First-principles data

[harmonic transition-state theory on optB88-vdW//rev-vdW-DF2] dissociation of adsorbed H2 into 2 adsorbed H atoms on Mo(110) (remark: the same calculation in rev-vdW-DF2 missed its lab check on barriers; it probably has a faster way to split): log10 of the forward rate constant in s⁻¹ (200 °C) = 12.7, log10 of the forward rate constant in s⁻¹ (300 °C) = 12.8, log10 of the forward rate constant in s⁻¹ (400 °C) = 12.8, log10 of the backward rate constant in s⁻¹ (300 °C, per site at unit coverages) = 4.7, log10 of the reaction probability per collision from the gas (300 °C) = 0.0
[harmonic transition-state theory on r²SCAN+rVV10//rev-vdW-DF2] SiBrCl3* dissociation into SiCl3* and Br* on the Si-terminated C49-TiSi2(021) surface (a < c < b) (remark: the same calculation in rev-vdW-DF2 missed its lab check on barriers; the saddle is mainly another motion than the bond's breaking): log10 of the forward rate constant in s⁻¹ (200 °C) = 6.1, log10 of the forward rate constant in s⁻¹ (300 °C) = 7.2, log10 of the forward rate constant in s⁻¹ (400 °C) = 8.0, log10 of the backward rate constant in s⁻¹ (300 °C, per site at unit coverages) = -5.4, log10 of the reaction probability per collision from the gas (300 °C) = -6.3
[harmonic transition-state theory on r²SCAN+rVV10//rev-vdW-DF2] H atom transfer from adsorbed CHNH to the Si-terminated (112) surface of tetragonal WSi2, leaving HCN* (remark: the same calculation in rev-vdW-DF2 missed its lab check on barriers): log10 of the forward rate constant in s⁻¹ (200 °C) = 2.7, log10 of the forward rate constant in s⁻¹ (300 °C) = 4.5, log10 of the forward rate constant in s⁻¹ (400 °C) = 5.8
[harmonic transition-state theory on RPBE//rev-vdW-DF2] transfer of one chlorine atom from adsorbed MoNCl to the Mo/N-terminated β-Mo2N(001) surface to leave adsorbed MoN (remark: the saddle has no imaginary mode on a rigid slab): log10 of the forward rate constant in s⁻¹ (200 °C) = 1.8, log10 of the forward rate constant in s⁻¹ (300 °C) = 3.7, log10 of the forward rate constant in s⁻¹ (400 °C) = 5.0, log10 of the backward rate constant in s⁻¹ (300 °C, per site at unit coverages) = 10.9